DFT results

[HSE] monoclinic Cu1 Se2 Y1 in P21/c: calculated minimum direct band gap = 1.79 eV, bandgap calculated with spin–orbit coupling (SOC) = 1.74 eV